Simulation summary

Within DFT-HSE06, a (100)-oriented film of gadolinium orthovanadate (approx. thickness 7 Å, Se instead of the outermost O) is found to have a calculated band gap of 1.8 eV.
Within DFT-HSE06, Y3Cu3AlIn2 (space group Amm2) is found to have a calculated band gap of 0.0 eV.